fluorite-type cobalt disilicide was studied in DFT-r2SCAN, where its rms displacement along one axis at 0 K (Co) equals 0.037 Å and its rms displacement along one axis at 0 K (Si) equals 0.046 Å.
Within PBEsol + SOC, Sn2Ir (Fm-3m) is found to have a resistivity rise at 300 K of 0.35 % per K, a resistivity at 77 K of 3.5 μΩ cm, a resistivity of 8nm wire along best of three axes at 300 K of 30 μΩ cm, a current weighted mean free path at 300 K of 7.3 nm, a Drude lifetime at 300 K of 9.2 fs and an electronic thermal conductivity by Wiedemann Franz at 300 K of 40 W/(m K).
hafnium tritelluride (HfTe3) (P21/m) was studied in r2SCAN+rVV10, where its percent change of axes for 1 percent of volume (a) equals 0.20, its percent change of axes for 1 percent of volume (b) equals 0.24 and its percent change of axes for 1 percent of volume (c) equals 0.54.
AlFeF6 (R-3) was studied in r2SCAN+U, where its volume equals 11.6 Å³/atom.
Within r2SCAN+rVV10, GaInAsP (R3m) is found to have a formation energy of -0.35 eV/atom.
Within r2SCAN+U, Bi3FeO7 (P21) is found to have a rms displacement along one axis at 0 K (Bi) of 0.031 Å, a rms displacement along one axis at 0 K (Fe) of 0.041 Å and a rms displacement along one axis at 0 K (O) of 0.061 Å.
Sn(SeO3)2 (Pa-3) was studied in DFT-r2SCAN, where its rms displacement along one axis at 298 K (Sn) equals 0.086 Å, its rms displacement along one axis at 298 K (Se) equals 0.099 Å and its rms displacement along one axis at 298 K (O) equals 0.135 Å.
Within r2SCAN+rVV10, ZnAl4S7 (Pmn21) is found to have a mean phonon frequency (Zn) of 147 cm-1, a mean phonon frequency (Al) of 332 cm-1 and a mean phonon frequency (S) of 257 cm-1.
CdK4As2 (R-3m) was studied in r2SCAN+rVV10, where its isochoric specific heat at 298 K equals 0.407 J/(g K).
Within r2SCAN+rVV10, Sb4Te3 (R-3m) (temperature: 300 K) is found to have a median speed (heat carriers along the best direction) of 1.0 km/s and a median lifetime (heat carriers along the best direction) of 7.6 ps.
SrCd2As2 (P-3m1) was studied in r2SCAN+rVV10, where its energy above hull equals 0.0 meV/atom, its cohesive energy equals 2.93 eV/atom and its density equals 6.04 g/cm³.
Within r2SCAN + SOC, holes in BaCu2Se2 (I4/mmm) (remark: The undoped crystal's own electrons and holes change the coefficient by 10 μV/K or more up to 10¹⁸ per cm³ at 600 K and up to 10¹⁹ at 900 K, and the second set's often at heavier doping and lower temperature too. Those values, of which some even have their sign reversed, hang on the gap, and on giving electrons and holes the same relaxation time. r2SCAN usually makes a gap too narrow. HSE06 gives these bands a gap of 1.16 eV) is found to have a Seebeck coefficient at 900 K (doping 1e+18 per cm³) of -210 μV/K, a Seebeck coefficient at 900 K (doping 1e+19 per cm³) of 224 μV/K, a Seebeck coefficient at 900 K (doping 1e+20 per cm³) of 396 μV/K and a Seebeck coefficient at 900 K (doping 1e+21 per cm³) of 215 μV/K.